Simulation summary

Crystal & Space group & Theory & Remark & Energy of mixing from In2Ga3AlAs6 and In2B3AlAs6 in the Cm structure [meV/atom] \\
\hline
In$_2$GaB$_2$AlAs$_6$ & Cm, monoclinic & r2SCAN & doubtful: it includes the strain energy of another functional's geometry & -9.659 \\